First-principles data

## Y2NCl3 in C2/c
GGA-PBE results
calculated minimum direct band gap: 3.71 eV

## Gd2MgCu2 in P4/mbm
GGA-PBE results
modulus of elasticity in shear: 20 GPa
Young modulus: 53 GPa